Calculated properties

crystal & case & functional & remark & change in energy of the proposed path's highest point on going from the clean to the covered surface, both measured from the gas [eV] \\
\hline
reaction RhCp(CO)2* + H* → Rh(CO)2* + CpH* on Rh(111) precovered with 12.7 H per nm² & surface cell area 1.57 nm² & optB88-vdW//rev-vdW-DF2 & the same calculation in rev-vdW-DF2 missed its lab check on clean surfaces' barriers; the barrier may be too high, as the path starts above the reactants' lowest state; the clean surface's value is doubtful; no saddle was found on the path; the clean surface's cell may differ in width & 2.54 \\